atomic H adsorbed on Si-terminated NiSi2(111) precovered with 7.8 Cl per nm², 1.15 nm² cell / optB88-vdW//rev-vdW-DF2 (remark: the same calculation in rev-vdW-DF2 missed its lab check on clean surfaces) / formation energy referenced to gas-phase H2: 0.17 eV / change in adsorbate binding energy from the clean surface (positive = weakened, negative = strengthened): 0.47 eV
Ir(C2H4)(acac) adsorbed on Ir(100), acac: acetylacetonate / RPBE//rev-vdW-DF2 (remark: the same calculation in rev-vdW-DF2 missed its lab check) / formation energy w.r.t. Ir(s) + CH4(g) + H2O(g) + H2(g): 8.11 eV
O vacancy close to the Ge(001)/HfO2 interface, 0.2 Å into the amorphous HfO2 from interface 2, the lower (001) face of Ge against HfO2, at a site bonded to 2 Ge + 1 Hf, Fermi level at the VBM of Ge, against O2 molecules / HISS (remark: one site in one model; includes a wider rearrangement of the stack; a lower structure may be missing; not checked against measurements) / E_form(q = +2): 3.39 eV
AlH(CH3) on Al/Ni-terminated NiAl(110) at an EtCp precoverage of 3.0 per nm², surface cell area 1.64 nm² / RPBE//rev-vdW-DF2 (remark: the same calculation in rev-vdW-DF2 missed its lab check on clean surfaces; an adsorbed state may be short-lived) / E_f relative to Al(s) and CH4(g): 0.44 eV
CH3CH2O* on dmpd-precovered Ru(0001) (1.3 dmpd/nm²), 1.59 nm² cell, dmpd: 2,4-dimethylpentadienyl / rev-vdW-DF2 (remark: this method missed its lab check on clean surfaces) / formation energy relative to CH4(g), H2O(g) and H2(g): 0.88 eV
Si vacancy near the Al2O3/Si(001) interface, 8.6 Å into the Si from interface 2, the lower (001) face of Si against Al2O3, at a site bonded to 4 Si, Fermi level at the VBM of Si, against Si / DFT-r2SCAN (remark: one site in one model; a nearby site is lower; a lower state of another sort isn't counted; not converged with the cell's size; not checked against measurements) / E_form(q = -2): 5.36 eV
SiHI2 on Si-terminated TaSi2(10-12) with 9.2 Cl atoms per nm² preadsorbed, surface cell area 1.53 nm² / rev-vdW-DF2 (remark: this method missed its lab check on clean surfaces; the surface itself rearranges; the layer rearranges into a higher form than its reference, and a lower one may exist; the layer has a lower arrangement that the search missed; may include a further rebuilding of the surface; the layer is metastable) / formation energy relative to HI(g), SiH4(g) and H2(g): -0.89 eV
SiHCl2 adsorbate on delta-Ni2Si(100) indexed with b < a < c, Ni termination, precovered with CO at 5.7 nm⁻², surface cell area 1.05 nm² / RPBE//rev-vdW-DF2 (remark: the same calculation in rev-vdW-DF2 missed its lab check on clean surfaces; the layer rearranges into a higher form than its reference, and a lower one may exist) / formation energy relative to HCl(g), SiH4(g) and H2(g): -1.48 eV / change in adsorbate binding energy from the clean surface (positive = weakened, negative = strengthened): 0.85 eV
H at an interstitial site near the interface between (1-100)-oriented 4H-SiC and its SiO2 overlayer, 5.6 Å into the 4H-SiC from interface 2, bonded to 1 C at charge +1, bonded to 4 Si at charge -1, Fermi level at the VBM of 4H-SiC, against H2 molecules / DFT-HSE06 (remark: one site in one model; not checked against measurements) / E_form(q = +1): 0.63 eV / E_form(q = 0): 3.01 eV / E_form(q = -1): 4.16 eV
PtAl2 (Fm-3m), neutral Al vacancy / RPBE on r2SCAN geometries (remark: not checked against measurements) / formation energy relative to bulk Al: 2.12 eV
adsorbed atomic N on Al/Co-terminated, (110)-oriented CoAl predosed with I to a coverage of 3.3 × 10¹⁴ atoms/cm², surface cell area 0.91 nm² / rev-vdW-DF2 (remark: this method missed its lab check on clean surfaces) / formation energy referenced to gas-phase NH3 and H2: 0.19 eV / change in adsorbate binding energy from the clean surface (positive = weakened, negative = strengthened): 0.14 eV
H interstitial adjacent to the In-terminated InP(001)/Al2O3 interface, 0.7 Å into the amorphous Al2O3 from interface 2, the lower cation-terminated (001) face of InP against Al2O3, bonded to 1 O at charge +1, bonded to 1 In at charge -1, Fermi level at the VBM of InP, against H2 molecules / HISS (remark: one site in one model; includes a wider rearrangement of the stack; its depth differs with its charge; not checked against measurements) / E_form(q = +1): -1.94 eV
SiH2F/NiSi(010) (Ni/Si-terminated, axis convention b < a < c) / optB88-vdW//rev-vdW-DF2 (remark: the same calculation in rev-vdW-DF2 missed its lab check; a bond is so stretched that an adsorbate may be little more than its pieces; some starts fell apart, so it may be short-lived) / formation energy relative to HF(g), SiH4(g) and H2(g): -2.03 eV
HCOO on Mo(110) in the presence of preadsorbed EtCp (2.3 ligands/nm²), surface cell area 1.75 nm² / r2SCAN+rVV10//rev-vdW-DF2 (remark: the same calculation in rev-vdW-DF2 missed its lab check on clean surfaces) / formation energy relative to H2O(g), CH4(g) and H2(g): -0.09 eV
interstitially incorporated Cu close to where the SiO2 film meets the Si(001) substrate in model 2, 2.7 Å into the Si from interface 1, bonded to 1 O + 6 Si at charge +1, bonded to 1 O + 1 Si at charge -1, Fermi level at the VBM of Si, against fcc Cu / HISS (remark: one site in one model; includes a wider rearrangement of the stack; its depth differs with its charge; a hybrid's energy for a metal is a doubtful reference; not checked against measurements) / E_form(q = -1): 2.88 eV
CH3CH2CH* on Si/Ti-terminated Ti5Si3(0001) / RPBE//rev-vdW-DF2 (remark: the same calculation in rev-vdW-DF2 missed its lab check; the program warned about an electronic state) / formation energy referenced to gas-phase CH4 and H2: 2.16 eV
V_Al near the SiO2/Al0.25Ga0.75N interface on the polar faces of Al0.25Ga0.75N, 3.9 Å into the Al0.25Ga0.75N from interface 2, the N face, (000-1), of Al0.25Ga0.75N against SiO2, at a site bonded to 4 N, Fermi level at the VBM of Al0.25Ga0.75N, against fcc Al / DFT-HSE06 (remark: one site in one model; the defect moves or rebonds away from this site; not converged with the cell's size; a hybrid's energy for a metal is a doubtful reference; not checked against measurements) / E_form(q = +4): 6.39 eV / E_form(q = +3): 6.41 eV / E_form(q = +2): 7.63 eV
As vacancy near the interface of pseudomorphic Al0.25Ga0.75As on GaAs(001), 3.5 Å into the GaAs from interface 1, at a site bonded to 4 Ga, Fermi level at the VBM of GaAs, against grey As / HISS (remark: one site in one model; the defect moves or rebonds away from this site; not converged with the cell's size; not checked against measurements) / E_form(q = -2): 6.53 eV / E_form(q = -3): 7.34 eV
cyclo[C(CH2CH3)(SiCl2)CHCHCHCH](ads) on CoSi2(110), Co/Si-terminated / rev-vdW-DF2 (remark: this method missed its lab check) / ΔE_form (ref. CH4(g), SiH4(g), HCl(g), H2(g)): 3.57 eV
atomic H adsorbed on Al-terminated θ-CuAl2(001) precovered with 19.2 H per nm², surface cell area 1.46 nm² / rev-vdW-DF2 (remark: this method missed its lab check on clean surfaces) / formation energy referenced to gas-phase H2: -0.09 eV / change in adsorbate binding energy from the clean surface (positive = weakened, negative = strengthened): 0.00 eV
NH2* on Al/Cu-terminated η2-CuAl(001), Miller indices in the b < c < a setting / optB88-vdW//rev-vdW-DF2 (remark: the same calculation in rev-vdW-DF2 missed its lab check) / formation energy referenced to gas-phase NH3 and H2: -1.37 eV
V_N near the Si3N4/GaN interface on the polar faces of GaN, 0.8 Å into the GaN from interface 2, the N face, (000-1), of GaN against Si3N4, at a site bonded to 3 Ga + 1 Si, Fermi level at the VBM of GaN, against N2 molecules / HISS (remark: one site in one model; not checked against measurements) / E_form(q = +1): 1.72 eV / E_form(q = 0): 4.84 eV
Al(CH3)2 adsorbed on Al/Rh-terminated RhAl(110) precovered with 15.8 Rh per nm², 1.01 nm² cell / optB88-vdW//rev-vdW-DF2 (remark: the same calculation in rev-vdW-DF2 missed its lab check on clean surfaces; an adsorbed state may be short-lived) / formation energy, ΔE_form, using solid Al, CH4 gas and H2 gas as references: -0.80 eV / change in adsorbate binding energy from the clean surface (positive = weakened, negative = strengthened): -0.60 eV
N on Si's site near the interface of pseudomorphic Si0.75Ge0.25 on Si(001), 7.2 Å into the Si from interface 1, at a site bonded to 4 Si, Fermi level at the VBM of Si0.75Ge0.25, against N2 molecules and Si / HISS (remark: one site in one model; not checked against measurements) / E_form(q = +1): 1.62 eV / E_form(q = 0): 1.84 eV / E_form(q = -1): 2.76 eV
V_S near the interface of amorphous Al2O3 deposited on monolayer MoS2, 1.5 Å into the monolayer MoS2 from interface 1, at a site bonded to 3 Mo, Fermi level at the VBM of monolayer MoS2, against orthorhombic S8 / HSE06+D3(BJ) (remark: one site in one model; a broken-symmetry spin state; not checked against measurements) / E_form(q = -1): 4.93 eV
O-site vacancy in amorphous quaternary In–Ga–Sn–O, In:Ga:Sn = 4:1:1, averaged over 4 sites, each O site surrounded by 3 In + 1 Ga, Fermi level at the conduction band minimum, referenced to ½O2 / DFT-HSE06 (remark: a learned potential made the glass; not checked against measurements) / E_form, charge state +2: 2.42 eV
interstitial H near the interface of HfO2 on GaN(0001), 4.6 Å into the amorphous HfO2 from interface 2, the N face, (000-1), of GaN against HfO2, bonded to 1 O at charge +1, bonded to 3 Hf at charge -1, Fermi level at the VBM of GaN, against H2 molecules / DFT-r2SCAN (remark: one site in one model; the H stays a proton, with its electrons on the stack's own atoms; not converged with the cell's size; not checked against measurements) / E_form(q = 0): 1.23 eV
Cl at an interstitial site in amorphous InGaZnO4 formed by cooling at 270 K/ps, site where it relaxes to a chloride ion at charge -1, Cl bonded to Zn (2.38 Å), Zn (2.40 Å), In (2.75 Å), EF at the conduction band bottom, against ½Cl2 / DD-PBE0 (remark: a learned potential made the glass; not checked against measurements; one site in one model) / E_form, charge state -1: -1.41 eV
carbon adatom on the (100) surface of rhodium / optB88-vdW//rev-vdW-DF2 (remark: the same calculation in rev-vdW-DF2 missed its lab check) / formation energy referenced to gas-phase CH4 and H2: 0.75 eV
O-site vacancy in amorphous quaternary In–Si–Zn–O, In:Si:Zn = 3:1:2, mean over sites, Fermi level at the conduction band minimum, against ½O2 / DD-PBE0 (remark: a learned potential made the glass; not checked against measurements) / E_form, charge state +2: 3.86 eV
V_Al near the Si3N4/Al0.25Ga0.75N interface on the polar faces of Al0.25Ga0.75N, 3.2 Å into the Al0.25Ga0.75N from interface 1, the metal face, (0001), of Al0.25Ga0.75N against Si3N4, at a site bonded to 4 N, Fermi level at the VBM of Al0.25Ga0.75N, against fcc Al / HISS (remark: one site in one model; a nearby site is lower; a lower state of another sort isn't counted; the defect moves or rebonds away from this site; a hybrid's energy for a metal is a doubtful reference; not checked against measurements) / E_form(q = -3): 16.52 eV
interstitial Cl in amorphous In-Ga-Zn oxide (In:Ga:Zn = 1:1:2), at a site where it rests at charge -1 as a chloride ion, with Cl bonded to Zn at 2.34 Å, Zn at 2.38 Å, Fermi level at the conduction band minimum, against ½Cl2 / HISS (remark: a learned potential made the glass; not checked against measurements; one site in one model) / E_form, charge state -1: -2.11 eV